Calculated properties

Calculations on LiHg2InS4 (I-4) with DFT-r2SCAN yield a density of 5.57 g/cm³, an energy above competing phases of 18 meV/atom and a cohesive energy of 2.76 eV/atom.